Simulation summary

| Compound | Symmetry | Functional | Remark | ΔH_mix relative to CdSnBr4 (C2/m) and CdSnI4 (C2/m) [meV per atom] |
|---|---|---|---|---|
| Br3CdISn | Cm | PET-OMat-S (machine-learned potential) | doubtful: it includes the strain energy of another functional's geometry | 2.155 |